Calculated properties

CuGa2SiN4 (P-6m2) by PET-OMAD-S (machine-learned potential) (remark: without LO-TO splitting) -> highest zone-center phonon frequency 684 cm⁻¹